We ran DD-r²SCAN + one-dimensional multiphonon theory with HSE06 coupling on the Fe_Ga-N_i associate in gallium mononitride (GaN) (total magnetic moment 3 μB for q = +1 and 4 μB for q = 0, metastable configuration at q = +1) (remark: may be a broken-symmetry spin state; other routes probably dominate; such values missed their lab check badly, and real capture can be far faster) and found that its direct multiphonon electron capture cross-section at 300 K, charge state +1 is 2.6e-23 cm².